Calculated properties

compound  case  functional  remark  result
Ti(NEtMe)4 adsorbed on α-cristobalite SiO2(101) with 4.9 single silanols per nm²  coverage 0.61 per nm², intact  RPBE-D3//r2SCAN+rVV10  the same calculation in r2SCAN+rVV10 missed its lab check; at best metastable, as a reacted form is lower in r2SCAN+rVV10  adsorption energy (negative if bound) -1.21 eV
N2O on Ru(0001)  -  r2SCAN+rVV10//rev-vdW-DF2  the same calculation in rev-vdW-DF2 missed its lab check; some starts fell apart, so it may be short-lived  adsorption energy (negative if bound) -1.47 eV; formation energy (against NH3(g), H2O(g) and H2(g)) 3.42 eV
W(CO)6 adsorbed on fluorinated α-Al2O3(0001), with 15.3 bridging F per nm²  coverage 0.73 per nm², intact  RPBE-D3//r2SCAN+rVV10  not checked against measurements  adsorption energy (negative if bound) -0.39 eV
SiH2(NHtBu)2 adsorbed on bare Si(100), with buckled dimers (p(2×2))  coverage 0.42 per nm², intact  HSE06-D3//r2SCAN+rVV10  the same calculation in r2SCAN+rVV10 missed its lab check; at best metastable, as a reacted form is lower in r2SCAN+rVV10  adsorption energy (negative if bound) -2.19 eV
atomic F on the hydroxylated monoclinic HfO2(001) surface carrying 7.6 bridging OH groups per nm²  coverage 0.95 per nm²  r2SCAN+rVV10  not checked against measurements; a bond of the surface opens  adsorption energy (negative if bound) -2.74 eV; adsorption energy (against half a free F2 molecule) -1.87 eV
HfCp2Me2 adsorbed on bare Mo(110)  coverage 0.89 per nm², intact  rev-vdW-DF2  the same calculation in r2SCAN+rVV10 missed its lab check; partly dissociated, with a bond stretched by over 18%; at best metastable, as a reacted form is lower in r2SCAN+rVV10  adsorption energy (negative if bound) -2.45 eV
MoO2Cl2 adsorbed on bare Cu(100)  coverage 0.99 per nm², intact  r2SCAN+rVV10  this method missed its lab check; at best metastable, as a reacted form is lower in r2SCAN+rVV10  adsorption energy (negative if bound) -2.10 eV
Co(EtCp)2 adsorbed on Al/Co-terminated CoAl(110)  -  RPBE//rev-vdW-DF2  the same calculation in rev-vdW-DF2 missed its lab check  adsorption energy (negative if bound) 0.12 eV; formation energy (against Co(s), CH4(g) and H2(g)) 16.68 eV